Simulation summary

At the ωB97M-V/SMD//B3LYP-D4 level, the fourth intermediate in the aqueous cleavage of the Si-O bond of Si(NHSiH3)2(OH)-OSiH3 (a cluster model of silicon oxynitride) by acid hydrolysis with H3O⁺ (3 further explicit waters, etchant at 1 mol/L, associative path; at this point: adduct) shows a WBI of the Si–O bond to the leaving group of 0.40, an IAO-derived charge of the silicon center of 1.78 e and an intrinsic atomic orbital (IAO) charge of the departing oxygen of -0.83 e.

According to transition-state theory on r2SCAN+rVV10, the reaction O-H* + TiCl4 → O-TiCl3* + HCl at a full inhibitor layer of bis(dimethylamino)dimethylsilane (bound by SiMe2(NMe2)2 + H* → SiC4H12N* + C2H7N; 2.1 per nm²), less one molecule per cell, on a-SiO₂ slab with 4.1 surface OH per nm² (1.45 nm² cell, gas at 10 Pa) (remark: not checked against measurements; one patch of a glass that a learned potential made; the reference layer relaxed to a lower form; the slab has a lower form; with estimated vibrations) has a −kB d ln k_des/d(1/T) of the gaseous product at 250 °C of 0.28 eV, a log10 of the prefactor of desorption of the gaseous product in s⁻¹ at 250 °C of 15.2 and a common logarithm of k_des in s⁻¹ for the volatile product at 250 °C of 12.5.

At the r2SCAN+rVV10 level, the 180° domain wall on the (31-40) plane in wurtzite MgSe (an IDB* with a kink every 3½ cells, whose step moves those kinks) shows a mean bond length dav of Mg away from the domain wall of 2.567 angstrom, a lav(Mg), domain wall of 2.565 angstrom and an average bond distance around Mg in the transition state of domain-wall migration of 2.562 angstrom.

According to r2SCAN meta-GGA, diffusion of the Ru(Ni)-V(Ni) complex in MnP-type NiSi in Pnma (path: the lowest for long-range travel along one line) (remark: not checked against measurements) has a migration energy of 2.96 eV.

According to transition-state theory on r2SCAN+rVV10, one Xe atom in sp²-bonded amorphous BN (at one cell's bottleneck, in a ring of 7 B and 7 N atoms, centred 1.55 Å from the nearest atom of the undisturbed glass, closest contact Xe to B 2.44 Å) (remark: not checked against measurements; the glass is a bond-switching model; bonds of the glass change; uncertain by an order of magnitude or more; a real film may be far more permeable) has a log₁₀ gas permeability in mol·m/(m²·s·Pa), that cell, dilute limit, 25 °C of -124.8, a log₁₀ gas permeability in mol·m/(m²·s·Pa), that cell, dilute limit, 200 °C of -84.1 and a log₁₀ gas permeability in mol·m/(m²·s·Pa), that cell, dilute limit, 400 °C of -63.5.

At the rev-vdW-DF2 level, a single cobalt adatom on a bare RuAl(110) surface (remark: the same calculation in r2SCAN+rVV10 missed its lab check on barriers) shows an adatom migration barrier for hopping in the most favorable direction of 0.687 eV.

At the rev-vdW-DF2 level, MoOCl2 adsorbed on Si-terminated Mo3Si(110) (remark: some starts fell apart, so it may be short-lived) shows a smallest bond length between Mo of the adsorbate and Si of the surface of 2.43 angstrom, a shortest Mo_ads–Mo_surf distance of 2.79 angstrom, a smallest bond length between Cl of the adsorbate and Mo of the surface of 2.53 angstrom, a smallest bond length between O of the adsorbate and Si of the surface of 1.73 angstrom, a smallest bond length between O of the adsorbate and Mo of the surface of 2.13 angstrom and a maximum Mo-Cl bond length within the adsorbate of 2.60 angstrom.

At the r2SCAN meta-GGA level, Hg₄Ni in Im-3m shows an a-axis length of 6.077 angstrom. When it is measured, a = 6.016 Å (bcc).

According to PBEsol with a finer k-mesh on r2SCAN+rVV10 geometries, (001)-oriented polar orthorhombic Hf₀.₅Zr₀.₅O₂ (space group Pca2_1) between short-circuited (110)-oriented tungsten electrodes (8 cation planes thick, ordered alloy, bcc W strained to fit the film, abrupt single-domain model, polarization counted from cubic fluorite, with 1/2 O added and 1/2 H added for each outermost cation at its top interface) (remark: not checked against measurements) has an energy difference between the two polarisation directions (upward minus downward) of 0.03 J m-2.

According to HSE06 hybrid DFT, vacant O site near the boundary between non-crystalline Al₂O₃ and non-crystalline SiO₂ (5.2 Å into the amorphous Al2O3 from interface 1, at a site bonded to 4 Al, Fermi level at the VBM of amorphous Al2O3, against O2 molecules) (remark: one site in one model; a nearby site is lower; a lower state of another sort isn't counted; includes a wider rearrangement of the stack; a lower structure may be missing; not checked against measurements) has a defect formation energy E_f for q = +2 of -1.76 eV.

According to PBEsol on rescaled r2SCAN geometries, an unsupported 0.62-nm-thick nanosheet with (111) faces, made of NiSi₂ in Fm-3m (6 atomic layers, both faces Si-terminated and cut 0.78 Å above the next Ni layer, with 8 H atoms/nm² adsorbed in an ordered layer on the top face, 300 K, current along [10-1]) (remark: not checked against measurements) has a ballistic conductance per unit width G/W of 4.93 G₀/nm, a ballistic conductance normalised to cross-sectional area of 0.614 ×10¹⁵ S/m², a ratio of ballistic conductance per cross-sectional area to that of the bulk of 1.05, a conductivity relative to bulk at the same constant relaxation time of 0.793 and a majority-spin fraction of the ballistic conductance of 40 %.

According to PBE0-D3(BJ)/SMD//B3LYP-D4 with no outer waters, the aqueous conversion of [Ta(C2H3O2)(OH)5]⁻ (octahedral, singlet, ligand bound by 1 carboxyl O) to [TaO(C2H3O2)(OH)3]⁻ (octahedral, singlet, ligand bound by 2 carboxyl O) (balanced by liquid water; ligand, in any protonation state: acetate) (remark: not checked against measurements) has a ΔG° at 25 °C of -4.8 kJ/mol.

At the transition-state theory on r2SCAN+rVV10 level, the reaction AsH2* + H* → AsH* + H2(g) (elimination from an adsorbed fragment; the group's H leaves with the other site's H) at neighbouring atoms of two dimers in one row (Si-AsH2 and Si-H) on otherwise hydrogen-covered silicon (001)-(2×1) surface (2.36 nm² cell) (remark: not checked against measurements; a spin crossing wasn't calculated; its electronic state is in doubt; the saddle may be that of another motion) shows a log10(k/s⁻¹) at 400 °C of -1.1, a log10(k/s⁻¹) at 600 °C of 2.5, a log10(k/s⁻¹) at 800 °C of 4.8 and a log10(k/s⁻¹) at 1000 °C of 6.3.

According to r2SCAN meta-GGA, an O vacancy near the interface of SiO2 on GaN(1-100) (0.7 Å into the amorphous SiO2 from interface 2, at a site bonded to 1 Ga + 1 Si) (remark: one site in one model; a metastable level in HSE06; not converged with the cell's size; the same calculation in HSE06 missed its lab check) has an ε(+2/+1) − E_VBM, GaN of 1.23 eV and an ε(+1/0) − E_VBM, GaN of 0.61 eV.

At the HSE06-D3(BJ)//r2SCAN+rVV10 level, the ligand transfer F* + SiHCl(CH3)2 → H* + SiFCl(CH3)2, which hands H to a top Hf atom (originally bonded to 5 F and 1 O) on amorphous HfO₂ (6.7 F nm⁻²) (1.19 nm² cell) (remark: r2SCAN+rVV10 missed its lab check on barriers; a higher saddle may lie on the way; one patch of a glass that a learned potential made; the barrier may be largely the molecule's release from another site; the surface is metastable, as it has a lower form) shows an intrinsic barrier from the adsorbed state of 1.55 eV, an apparent activation barrier relative to the separated reactants of 0.38 eV, a reverse activation barrier relative to the adsorbed products of 0.11 eV and an overall activation barrier including product desorption (maximum energy increase from any state to a subsequent one) of 1.90 eV.

According to r2SCAN+rVV10 on rev-vdW-DF2 geometries, an ordered monolayer of the aminosilane C16H21NSi (O-H* + R-SiMe2(NMe2) → O-SiMe2R* + HNMe2, R = biphenyl-4-yl) on hydroxyl-covered (0001) plane of α-phase Al₂O₃ with 15.3 × 10¹⁴ bridging OH groups per cm² (remark: not checked against measurements; a small difference, which magnifies errors; at one density or more, includes a rearrangement of the surface) has a reaction energy per additional molecule as coverage goes from 2.56 to 3.41 nm⁻² (negative if favourable) of 3.6 eV.

According to PBEsol + Boltzmann transport, epsilon-InNi (remark: the same calculation in r2SCAN missed its lab check) has an electrical resistivity due to phonon scattering at 295 K, current along a of 23.1 μΩ·cm, an electrical resistivity due to phonon scattering at 295 K, current along c of 3.41 μΩ·cm and a ρph,avg at 295 K (average over directions) of 7.89 μΩ·cm.

At the ωB97M-V//ωB97X-D3(BJ) level, the unimolecular decomposition of the isolated (CF₃)₂CHOH cation to CF₃CHOH + CF₃⁺ (parent molecule: hexafluoroisopropanol) (remark: not checked against measurements) shows a 0 K dissociation energy of 1.43 eV.

At the r2SCAN meta-GGA level, Ti at the Σ9 (114)[1-10] symmetric tilt grain boundary in bcc Mo (substituting for Mo 2.9 Å from the boundary plane, one solute atom per 0.84 nm²) (remark: this method missed its lab check) shows an impurity segregation energy with respect to the substitutional position in bulk Mo (negative = attractive) of 0.09 eV.

At the r2SCAN+rVV10 level, the 180° domain wall on the (11-20) plane in wurtzite InN (the armchair inversion boundary, at -4% biaxial strain across the polar axis) (remark: not checked against measurements; one structure has almost no gap) shows a DW energy of 330.9 mJ/m² and an activation energy per unit area for moving the entire domain wall one step of 323.6 mJ/m².

At the RPBE//rev-vdW-DF2 level, AlH₃Cl* + RhCl₂* → AlH₂Cl* + RhHCl₂* on RhAl(110) (Al/Rh termination) (remark: only an estimate, as no saddle converged; further bonds break past the saddle) shows an activation energy Ea (reference: reactants adsorbed separately) of 0.81 eV.

According to DFT-LDA, wurtzite AlN with Zn on 8.33% of the cation sites and Ta on 4.17% of the cation sites (stress-free, one quasi-random Al42Zn4Ta2N48 cell, single domain) (remark: not checked against measurements) has an e33 of 1.74 C m⁻², an e31 of -0.64 C m⁻², an e15 of -0.35 C m⁻² and an e31,eff of a substrate-clamped thin film of -1.26 C m⁻².

According to r2SCAN+rVV10, initially bare anatase TiO2(101), after adsorbing 0.9 HF per nm² (1.16 nm² cell) (remark: from a provisional projection) has an average O-Ti back-bond ICOHP before surface modification (bonds that stay intact, surface O that receives 1 added H) of -5.92 eV and a final-state average ICOHP of the unbroken back bonds to Ti of surface O atoms having 1 added H neighbours of -3.54 eV.

According to r2SCAN meta-GGA, N on O's site in amorphous Ga2O3 (charge 0, with N bonded to Ga at 1.88 Å, Ga at 1.93 Å, Ga at 1.96 Å) (remark: a learned potential made the glass) has an AIM charge q(N) of that atom of -1.18 e.